r2SCAN+rVV10 gives Sc4AsTe4 (C2/m, #12) a second-order elastic constant C46 of -4.8 GPa. HSE06 gives La4SnS3 (I4/mmm) a calculated Eg (with SOC) of 0.00 eV. r²SCAN predicts that AgSnGe2Se4 (Fmm2, #42) has a C_abs/V of a small sphere in water (400–700 nm) of 9.6 μm²/μm³ and a C_abs/V of a small sphere in water (700–1350 nm) of 4.1 μm²/μm³. r²SCAN predicts that Hf3ZrAs2P2 (P3m1) has a G of 84.9 GPa, a Young modulus of 212 GPa, a Poisson ratio of 0.25, a volumetric mass density of 9.21 g/cm³, a bulk modulus (K) of 141 GPa and a universal elastic anisotropy index of 0.67. r²SCAN gives Ti2Ir2Au (P4/mbm, #127) an interband part of Im ε(ω) at a photon energy of 0.5 eV of 57, an interband part of Im ε(ω) at a photon energy of 0.75 eV of 43, an interband part of Im ε(ω) at a photon energy of 1 eV of 37, an interband part of Im ε(ω) at a photon energy of 1.25 eV of 25, an interband part of Im ε(ω) at a photon energy of 1.5 eV of 28 and an interband part of Im ε(ω) at a photon energy of 2 eV of 29. r²SCAN gives BaNi2Rh (R3m, #160) a ρ × λ (worst axis) of 205 ×10⁻¹⁶ Ω m². r²SCAN gives Ca2Ni3PtSi4 (P-4m2) a 3d orbital population per Ni atom (occupied states) of 8.9, a DOS-weighted average of E − EF over occupied Ni 3d states of -2.32 eV, a 5d orbital population per Pt atom (occupied states) of 9.0, a DOS-weighted average of E − EF over occupied Pt 5d states of -4.62 eV, a 3p orbital population per Si atom (occupied states) of 3.2 and a DOS-weighted average of E − EF over occupied Si 3p states of -3.59 eV. r²SCAN predicts that Rb3Sr(PO4)2 (C2/m, #12) has a width of the fully spin-polarized energy window below the VBM of 0.22 eV and an absolute difference between majority- and minority-spin CBM energies of 5.01 eV. r²SCAN predicts that La4Zn2InAl (R-3m) has a La 5d projected DOS at the Fermi level (states/eV per La atom) of 1.41, a La 4f projected DOS at the Fermi level (states/eV per La atom) of 0.12, a Zn 3d projected DOS at the Fermi level (states/eV per Zn atom) of 0.014, an In 5s projected DOS at the Fermi level (states/eV per In atom) of 0.045, an In 5p projected DOS at the Fermi level (states/eV per In atom) of 0.48 and an Al 3p projected DOS at the Fermi level (states/eV per Al atom) of 0.60. r2SCAN+rVV10 gives Mg(NO3)2·6H2O (P21/c) a Vzz at the N nucleus of -0.39 ×10²¹ V/m², a N-site field-gradient asymmetry parameter of 0.26, a magnitude of CQ(N) of 0.192 MHz, a highest N NQR frequency of 0.157 MHz, a Vzz at the Mg nucleus of -0.25 ×10²¹ V/m² and a Mg-site field-gradient asymmetry parameter of 0.52. r²SCAN gives Pt4CuZn5 (P4/mmm, #123) an interband part of Im ε(ω) at a photon energy of 0.5 eV of 58, an interband part of Im ε(ω) at a photon energy of 0.75 eV of 30, an interband part of Im ε(ω) at a photon energy of 1 eV of 25, an interband part of Im ε(ω) at a photon energy of 1.25 eV of 20, an interband part of Im ε(ω) at a photon energy of 1.5 eV of 16 and an interband part of Im ε(ω) at a photon energy of 2 eV of 13. r²SCAN predicts that Co3GeSi2 (P6/mmm, #191) has an ωp of 5.27 eV, a Fermi velocity vF (rms) of 6.78 ×10⁵ m/s, a ρ0 × λ of 12.3 ×10⁻¹⁶ Ω m², an ωp,min of 2.38 eV, a largest principal plasma frequency of 8.48 eV and a resistivity–mean free path product along the best axis of 4.89 ×10⁻¹⁶ Ω m². r²SCAN gives Na2CeMgS4 (P2/m, #10) an electron effective mass of 31.00 m₀. r²SCAN gives CoSn2 (C2/m) a μ_Co of 1.12 μB. r²SCAN gives AgTiF5 (C2/c, #15) a hole eff. mass (b direction) of 1.3 m₀, a mh at 5° to [001] of 10 m₀ and a hole effective mass at 5 degrees from the direction perpendicular to the bc plane of 19 m₀. r²SCAN gives SrNiP (P6_3/mmc, #194) a mean atomic volume of 20 A^3/atom. r²SCAN predicts that Sc4CuZnAl2 (R-3m, #166) has a C_abs/V of a small sphere in water (400–700 nm) of 17 μm²/μm³ and a C_abs/V of a small sphere in water (700–1350 nm) of 4.6 μm²/μm³. r²SCAN gives GdMo2SbO9 (C2/c) a mean atomic volume of 16 A^3/atom. r²SCAN gives MgMnCu4 (F-43m) a volume magnetization μ0M of 0.60 T and a spin polarization P at the Fermi energy of -27 %. r²SCAN gives Ti2Ru3As2 (R3m, #160) a mh* (ab plane) of 0.36 m₀ and a m*h,∥c of 0.87 m₀. r²SCAN predicts that Cs2RbCa2Cl7 (I4/mmm, #139) has a bandgap (r2SCAN, SOC not included) of 5.87 eV. r2SCAN + spin-orbit coupling gives LaSbS3 (P2_1/c, #14) an energy separation of the spin-split valence bands of 0.00 meV, a spin-splitting parameter α of the valence band of 0.00 eV Å, a conduction-electron spin splitting of 0.00 meV and a CB spin-splitting coefficient α of 0.00 eV Å. HSE06 gives AuSn2Bi (Cmcm, #63) a calculated Eg (with SOC) of 0.00 eV. r²SCAN gives La13Gd3O24 (C2, #5) an effective valence band density of states (300 K) of 4.8e+20 cm⁻³, an E(VB) − E(VB−1) in the spin channel of the valence-band maximum of 0.00 eV and a depth of the opposite-spin valence-band top below the VBM of 0.02 eV. r2SCAN+rVV10 shifted to the HSE06 gap gives Sn3Se2I2 (C2/m, #12) a principal refractive index at 589 nm (axis nearly normal to the ab plane) of 3.83, a refractive index at 589 nm in a direction 4° from the a axis of 4.53 and a refractive index at 589 nm for light polarized along b of 5.02. r²SCAN predicts that LaAg2 (Cmcm, #63) has a Vzz at the La nucleus of -9.29 ×10²¹ V/m², a La-site field-gradient asymmetry parameter of 0.45, a magnitude of CQ(La) of 46.3 MHz, a highest La NQR frequency of 9.72 MHz, a Vzz at the Ag nucleus of 4.43 ×10²¹ V/m² and an Ag-site field-gradient asymmetry parameter of 0.12. r2SCAN+rVV10 predicts that InSn5Te6 (C2/m, #12) has an average partial charge on indium by Bader partitioning of 0.64 e, an average partial charge on tin by Bader partitioning of 0.68 e and an average partial charge on tellurium by Bader partitioning of -0.67 e. r²SCAN gives La3MgAg4 (P4/mmm) a mean atomic volume of 26 A^3/atom. HSE06 gives Ba2Ac2Mn4O11 (Cmmm, #65) a calculated minimum direct band gap of 2.36 eV and a calculated Eg (with SOC) of 1.50 eV. r²SCAN gives Fe9Rh7 (Pm-3m) an interband part of Im ε(ω) at a photon energy of 0.5 eV of 18, an interband part of Im ε(ω) at a photon energy of 0.75 eV of 26, an interband part of Im ε(ω) at a photon energy of 1 eV of 46, an interband part of Im ε(ω) at a photon energy of 1.25 eV of 28, an interband part of Im ε(ω) at a photon energy of 1.5 eV of 22 and an interband part of Im ε(ω) at a photon energy of 2 eV of 26. r2SCAN+rVV10 shifted to the HSE06 gap gives KRuH2Br8 (C2/m) a calculated E_onset − Eg of 0.02 eV, an absorption threshold for vertical transitions at α = 10 μm⁻¹ of 1.34 eV, an α at 589 nm (direct transitions only) of 25 per μm and an ideal solar cell efficiency for a 0.5 μm thick absorber with direct absorption only of 25.1 %. r2SCAN+rVV10 gives C5H11NO2S (C2/c, #15) a 2p orbital population per C atom (occupied states) of 2.8, a VBM-referenced center of mass of the occupied C 2p partial DOS of -5.70 eV, a 1s orbital population per H atom (occupied states) of 0.6, a VBM-referenced center of mass of the occupied H 1s partial DOS of -6.29 eV, a 2p orbital population per O atom (occupied states) of 4.7 and a VBM-referenced center of mass of the occupied O 2p partial DOS of -3.64 eV.